Calculated properties

Within r2SCAN+rVV10, Mg₁₄MnBi (P6̄m2) is found to have a near-Fermi-level density of states (DOS, window half-width ≈ 0.4 eV) of 0.438 states/eV per atom, a spin polarisation of the electronic states near the Fermi level of -12.15 % and a maximum local spin moment of 4.371 Bohr magnetons.